First-principles data

F on O's site in amorphous InGaZnO4 (cooled at 3 K/ps), at an O site originally bonded to Zn at 1.98 Å, In at 2.15 Å, In at 2.17 Å, In at 2.19 Å; HISS (remark: a learned potential made the glass; not checked against measurements; one site in one model); reaction energy of filling the O vacancy (negative if favourable) (from ½F2, charge 0 when empty and +1 when filled, Fermi level at the conduction band minimum) -5.11 eV; reaction energy of filling the O vacancy (negative if favourable) (from ½F2, charge +2 when empty and +1 when filled, Fermi level at the conduction band minimum) -5.17 eV
alpha-quartz SiO2, K_i, ground-state structure at each charge state q; DD-r2SCAN (remark: a doubtful state; not checked against measurements); transition level above valence band (+1/-1) 8.54 eV
freestanding (100)-oriented nonpolar Pbcn HfO2 thin film with a thickness of 6 cation layers, Miller indices refer to a 4.9 × 5.7 × 5.2 Å cell, 1 O per 30 Å² cell on each surface replaced by 2 F each; LDA on r2SCAN+rVV10 geometries (remark: not checked against measurements); surface energy (mean of both faces, relative to the crystal and free HF and H2O at 0 K) 0.6 J/m2; energy relative to the bulk monoclinic (P21/c) phase and free HF and H2O at 0 K 362.3 meV per cation; energy of the crystal that it was cut from relative to the bulk monoclinic (P21/c) phase 184.9 meV per cation; energy change from the bare film (per O replaced by 2 F, taking up HF and giving off H2O, negative if favorable) -2.876 eV; magnitude of the difference between its faces' vacuum levels 0.00 eV
the reaction NH3* → NH2* + H* on Mo(110) precovered with 5.3 Cl per nm², 1.12 nm² cell; rev-vdW-DF2 (remark: this method missed its lab check on clean surfaces' barriers; the layer rearranges into a higher form than its reference, and a lower one may exist); activation barrier from the adsorbed reactant 0.97 eV; reverse activation barrier from the separately adsorbed products 1.54 eV; energy of the transition state less that on the clean surface, both relative to the gas 0.40 eV
CH2C(C)CH(ads) on Ru(10-15); rev-vdW-DF2; net Bader charge on the adsorbate -0.89 e; work function change on adsorption (one adsorbate per 1.35 nm²) -0.18 eV; highest harmonic wavenumber of the adsorbate 3084 cm-1
AlCl3/Ge(111):H, with each top-layer Ge bonded to a single H, adsorbed without dissociation, 0.80/nm²; RPBE-D3//r2SCAN+rVV10 (remark: not checked against measurements; counts from the monomer, though the vapour can be largely dimers); adsorption energy (negative if bound) -0.73 eV